{"compound": "CaMg(TeO3)2", "space_group": "C2/c", "method": "r²SCAN", "electrons per atom (filled shells, Te 5s)": 1.3, "band centre from the valence band top (filled shells, Te 5s) [eV]": -7.86, "electrons per atom (filled shells, Te 5p)": 1.9, "band centre from the valence band top (filled shells, Te 5p) [eV]": -4.06, "electrons per atom (filled shells, O 2p)": 5.1, "band centre from the valence band top (filled shells, O 2p) [eV]": -2.43}